DFT results

We ran DFT-r2SCAN on Zr3TaC4 (space group Pm-3m) and found that its average Bader volume of Zr is 11.1 Å3, its average Bader volume of Ta is 12.1 Å3 and its average Bader volume of C is 13.7 Å3.
We ran DFT-r2SCAN on Sc6RuIn2 (space group P-62m) and found that its product of resistivity and electron mean free path along the least favourable axis is 41.2 ×10⁻¹⁶ Ω m² and its current spin polarisation P is 1 %.
We ran DFT-r2SCAN on Sc3Zn11 (space group Immm, no. 71) and found that its Zn–Zn nearest-neighbor distance is 2.42 Å and its shortest Sc–Zn distance is 2.90 Å.
We ran DFT-r2SCAN on MnPd3Zn2 (space group Cmmm) and found that its V_zz(Mn) is -1.71 ×10²¹ V/m², its electric field gradient asymmetry η at the manganese nucleus is 0.01, its magnitude of C_Q(Mn) is 13.7 MHz and its highest ν_NQR(Mn) is 4.10 MHz.
We ran DFT-r2SCAN on Sc2NiGa3 (space group Cm) and found that its mean atomic volume is 16.7 Å³ per atom.
When Zr2Pt2SnGe (space group Pm, no. 6) is calculated with DFT-r2SCAN, the G-modulus is 68.0 GPa, the elastic modulus (E) is 177 GPa, the Poisson's ratio ν is 0.30, the density is 10.3 g cm⁻³, the modulus of hydrostatic compression is 151 GPa and the universal elastic anisotropy index is 0.14.
When ScMgIrPt (space group P4mm, no. 99) is calculated with DFT-r2SCAN, the average QTAIM charge of Sc is 1.65 e, the average QTAIM charge of Mg is 1.62 e, the average QTAIM charge of Ir is -1.70 e and the average QTAIM charge of Pt is -1.57 e.
We ran r2SCAN+rVV10 on HgTeCl (space group C2/m, no. 12) and found that its shortest Hg–Cl distance is 2.55 Å and its shortest Hg–Te distance is 2.76 Å.
When Rb2KAlP2 (space group Ibam, no. 72) is calculated with r2SCAN+rVV10, the ΔE(VB1–VB2) is 0.34 eV.
When YCuPH (space group P4/nmm, no. 129) is calculated with DFT-r2SCAN, the R at λ = 450 nm is 43 %, the R at λ = 550 nm is 44 %, the R at λ = 633 nm is 46 % and the R at λ = 650 nm is 47 %.
We ran r2SCAN+rVV10 on SrCa2Sb2 (space group P-3m1, no. 164) and found that its G-modulus is 18.9 GPa, its elastic modulus (E) is 47.7 GPa, its Poisson's ratio ν is 0.27, its density is 3.80 g cm⁻³, its modulus of hydrostatic compression is 32.9 GPa and its universal elastic anisotropy index is 0.68.
We ran r2SCAN+U on CrTiWO6 (space group P42nm) and found that its K/G is 2.05, its longitudinal sound velocity is 7.77 km s⁻¹, its shear-wave speed c_s is 4.23 km s⁻¹, its Debye sound velocity v_D is 4.71 km s⁻¹, its T_D is 639 K and its glass limit of κ_lat is 1.9 W/(m·K).
We ran DFT-r2SCAN on Ce2Ir3Be (space group R-3m, no. 166) and found that its magnetization is 0.093 T and its spin polarization ratio at the Fermi level is 57 %.
When Ga2TeSe2 (space group Cc, no. 9) is calculated with r2SCAN+rVV10 shifted to the HSE06 gap, the b-axis refractive index at 589 nm is 2.98, the refractive index at 589 nm in a direction 21° from the a axis is 3.00 and the index of refraction at 589 nm for light polarized 10° from the c-axis is 3.11.
We ran DFT-r2SCAN on AlRhO2 (space group R-3m) and found that its total magnetic moment per atom is 0.10 μB per atom.
We ran DFT-r2SCAN on Zr2Co5B4 (space group Fmmm) and found that its Zr 4d orbital occupancy per atom is 2.9, its mean energy of the filled zirconium 4d states measured from the Fermi level is -2.93 eV, its Co 3d orbital occupancy per atom is 7.8, its mean energy of the filled cobalt 3d states measured from the Fermi level is -2.58 eV, its B 2p orbital occupancy per atom is 2.6 and its mean energy of the filled boron 2p states measured from the Fermi level is -4.29 eV.
When NaZnPO4 (space group P21/c) is calculated with DFT-r2SCAN, the G-modulus is 21.3 GPa, the elastic modulus (E) is 56.3 GPa, the Poisson's ratio ν is 0.32, the density is 3.19 g cm⁻³, the modulus of hydrostatic compression is 51.0 GPa and the universal elastic anisotropy index is 0.41.
When CeTe2 (space group P4/nmm, no. 129) is calculated with r2SCAN+rVV10, the DOS at E_F with SOC is 0.24 per eV per atom.
We ran DFT-r2SCAN on Y4MgRh (space group F-43m, no. 216) and found that its bulk modulus is 55 GPa.
When MnAs2Te4 (space group C2/m, no. 12) is calculated with r2SCAN+rVV10, the computed direct gap E_g^dir is 0.64 eV and the computed E_g^SOC is 0.46 eV.
When K3UF7 (space group I4_1/a, no. 88) is calculated with r2SCAN+U shifted to the HSE06 gap, the photon energy at which the direct absorption coefficient reaches 1 μm⁻¹ is 6.70 eV, the computed offset of the absorption onset above the band gap is 2.93 eV, the photon energy at which the direct absorption coefficient reaches 10 μm⁻¹ is 6.95 eV, the direct contribution to the absorption coefficient at 589 nm is 0.00 per μm and the ideal PCE at 0.5 μm absorber thickness (direct transitions only) is 0.0 %.
We ran DFT-r2SCAN on Sc2CoGeSi (space group C2/m, no. 12) and found that its G-modulus is 77.6 GPa, its elastic modulus (E) is 190 GPa, its Poisson's ratio ν is 0.23, its density is 5.05 g cm⁻³, its modulus of hydrostatic compression is 116 GPa and its universal elastic anisotropy index is 0.07.
When Ni4GaSn (space group Pmc2_1, no. 26) is calculated with DFT-r2SCAN, the DOS at E_F with SOC is 0.34 per eV per atom.
We ran DFT-r2SCAN on ScMg2SnC (space group P4/mmm, no. 123) and found that its Sc 3d orbital occupancy per atom is 1.9, its mean energy of the filled scandium 3d states measured from the Fermi level is -2.04 eV, its Sn 5s orbital occupancy per atom is 1.6, its mean energy of the filled tin 5s states measured from the Fermi level is -7.41 eV, its Sn 5p orbital occupancy per atom is 3.7 and its mean energy of the filled tin 5p states measured from the Fermi level is -2.08 eV.
When YMgAuZn (space group F-43m, no. 216) is calculated with DFT-r2SCAN, the formation energy per atom is -0.59 eV per atom.
We ran DFT-r2SCAN on ScTi2Se4 (space group C2/m) and found that its elastic tensor component C11 is 119 GPa, its elastic tensor component C12 is 38.6 GPa, its elastic tensor component C13 is 42.8 GPa, its elastic tensor component C22 is 125 GPa, its elastic tensor component C23 is 36.9 GPa and its elastic tensor component C33 is 122 GPa.
We ran DFT-r2SCAN on Sr3ReO6 (space group P2_1/c, no. 14) and found that its Re 5d orbital occupancy per atom is 4.0, its mean energy of the filled rhenium 5d states measured from the Fermi level is -6.28 eV, its O 2p orbital occupancy per atom is 5.1 and its mean energy of the filled oxygen 2p states measured from the Fermi level is -4.31 eV.
When MgZn2Al2 (space group I4/mmm, no. 139) is calculated with DFT-r2SCAN, the elastic tensor component C11 is 103 GPa, the elastic tensor component C12 is 74.6 GPa, the elastic tensor component C13 is 32.4 GPa, the elastic tensor component C33 is 171 GPa, the elastic tensor component C44 is 34.6 GPa and the elastic tensor component C66 is 31.5 GPa.
We ran r2SCAN+rVV10 on C26H24N2O4 (space group P-1, no. 2) and found that its N 2p orbital occupancy per atom is 3.6 and its centroid of the occupied N 2p PDOS (E_VBM = 0) is -3.85 eV.
When Ca5PoSe4 (space group I4/m, no. 87) is calculated with r2SCAN+rVV10, the ΔE(VB1–VB2) is 0.00 eV.
We ran DFT-r2SCAN on TiNiCu (space group I4mm, no. 107) and found that its imaginary part of the dielectric constant due to interband transitions at 3 eV is 27 and its imaginary part of the dielectric constant due to interband transitions at 5 eV is 8.9.
When La2PtTe (space group R3m) is calculated with r2SCAN+rVV10, the ⟨ε_2^inter⟩ (800–2500 nm) is 26.